Simulation summary

PET-OMat-S (machine-learned potential) gives YbAgSb [F-43m] a maximum zone-centre vibrational frequency of the computational cell of 148.7 cm^-1. PBEsol gives Hf2Sn2O [P-3m1] a min. optical phonon freq. at Γ (imag. as negative) of 40.20 cm^-1. optB86b-vdW predicts that AsBiTe3 [P2_1/m] (remark: doubtful: it includes the strain energy of another functional's geometry) has a heat of formation of -0.06 eV atom⁻¹. r2SCAN gives AlMoNbTi [P4mm] a product of resistivity and electron mean free path in the ab plane of 25.69 10⁻¹⁶ Ω m² and a ρλ along the c-axis of 25.70 10⁻¹⁶ Ω m². PBEsol gives AlGa2NSb2 [Imm2] a θD from elastic constants of 307.9 K. PET-OMAD-S (machine-learned potential) predicts that NbRu6Ta [P4/mmm] has a min. optical phonon freq. at Γ (imag. as negative) of 114.7 cm^-1. SOGGA11 gives Ge3SiSn2 [Imm2] a DOS within ~0.2 eV of EF of 0.131 states/eV per atom. HSE06 gives K2O8PbSSe [R3m] a maximum zone-centre vibrational frequency of the computational cell of 1153 cm^-1. SOGGA gives AgZnZr2 [P4/mmm] a cell volume per atom of 18.3 Å³ per atom. PBEsol predicts that Cd2HfSnO6 [R3] has a polycrystalline transverse sound velocity of 3.040 km/s and a θD from elastic constants of 436.1 K. optB86b-vdW gives LaScSe2 [R3m] a heat of formation of -1.82 eV atom⁻¹. MACE-MPA-0+D3(BJ) (machine-learned potential) predicts that S3Se3Sn2Ti [R3] (remark: without LO-TO splitting) has an ω_max(Γ) of 284 cm^-1.